Simulation summary

DFT (PBEsol) predicts that the Bi impurity on the (111) surface of Cu in Fm-3m (with respect to substitutional Bi on a mid-terrace top-layer Cu site, unreconstructed stepped (332) surface with 11.7 Å wide terraces separated by close-packed, {111}-microfaceted B steps, one Bi every 7.6 Å along the step direction) (remark: not checked against measurements; sensitive to the k-mesh) has a substitutional site energy at a step-edge Cu position of -0.48 eV, a site energy of the solute embedded in the lower terrace in place of a top-layer copper atom at the step foot of 1.49 eV, a relative energy of the step-bound adatom configuration (additional Cu atom taken at the bulk energy per atom) of -0.27 eV and a terrace adatom site energy E_site (bulk reference for the extra host Cu atom) of 0.39 eV.
r²SCAN+rVV10 on rescaled PBEsol geometries predicts that the Sn impurity on the (110) surface of W in Im-3m (non-reconstructed (5 4 -1) slab, steps ∥ [1-11], 11.6 Å terraces, 8.2 Å of step per Sn atom, E = 0 for Sn occupying a first-layer W lattice site at the terrace center) (remark: not checked against measurements; the guest largely left this site as it relaxed) has a site energy of the solute embedded in the lower terrace in place of a top-layer tungsten atom at the step foot of 1.56 eV.